Calculated properties

one Zn atom on a perfect, vacancy-free 1H-WSe2 ML sheet (freestanding) | rev-vdW-DF2 on r2SCAN+rVV10 geometries (remark: the same calculation in r2SCAN+rVV10 missed its lab check) | binding energy at the most stable site, relative to the free atom (positive = bound): 0.14 eV | E_TS (through-sheet penetration, free atom = 0): 4.28 eV
one Ti atom on free-standing monolayer GaS with one S vacancy in the upper face | rev-vdW-DF2 on r2SCAN+rVV10 geometries (remark: the same calculation in r2SCAN+rVV10 missed its lab check; a lower state that displaces an atom of the sheet isn't counted) | binding energy at the most stable site, relative to the free atom (positive = bound): 4.64 eV | energy relative to an adatom on the pristine sheet at its deepest site: -3.22 eV